DFT results

1. Zr<sub>8</sub>Mo<sub>4</sub>CN<sub>3</sub> in P-3m1, at 4 gigapascals: r2SCAN electronic DOS in a window of about ±0.4 eV centered on the Fermi energy 0.881 states/eV per atom
2. ZrMoSe<sub>2</sub>Te<sub>2</sub> in Pm: PBE+D3(BJ) electronic DOS in a window of about ±0.4 eV centered on the Fermi energy 0.638 states/eV per atom
3. Hf<sub>2</sub>WMo<sub>3</sub>N<sub>6</sub> in P3m1, at 2 gigapascals: r2SCAN electronic DOS in a window of about ±0.4 eV centered on the Fermi energy 0.342 states/eV per atom
4. HfPt6Si6 in P6/mmm, at 10 GPa: PW91 (remark: doubtful) electronic DOS in a window of about ±0.4 eV centered on the Fermi energy 0.434 states/eV per atom
5. NiGe<sub>2</sub> in Cmce, -2% equibiaxial strain in (001): r2SCAN electronic DOS in a window of about ±0.4 eV centered on the Fermi energy 0.341 states/eV per atom, mean in-plane stress σ<sub>∥</sub> (positive = tensile) -4.949 GPa
6. SrHfAu8Sb4 in C2/m: PBEsol electronic DOS in a window of about ±0.4 eV centered on the Fermi energy 0.420 states/eV per atom
7. HfZrN2 in C2/m, R-3m order: PBE electronic DOS in a window of about ±0.4 eV centered on the Fermi energy 0.300 states/eV per atom
8. CaCdFe5Zn5 in P3m1: PBEsol electronic DOS in a window of about ±0.4 eV centered on the Fermi energy 0.754 states/eV per atom, spin polarisation near the Fermi level -34.09 %, max. atomic spin moment m<sub>s</sub> 2.250 μ_B
9. Ag<sub>5</sub>CuSn<sub>6</sub> in P-3m1: LDA electronic DOS in a window of about ±0.4 eV centered on the Fermi energy 0.336 states/eV per atom
10. NbSSe in P-6m2, 30% unlike-species pairs, P-6m2 ordering: GFN1-xTB (tight binding) electronic DOS in a window of about ±0.4 eV centered on the Fermi energy 1.072 states/eV per atom
11. NbW6MoPt4 in Pm: PBEsol electronic DOS in a window of about ±0.4 eV centered on the Fermi energy 0.706 states/eV per atom
12. V5P4Br4 in Cm: LDA electronic DOS in a window of about ±0.4 eV centered on the Fermi energy 0.533 states/eV per atom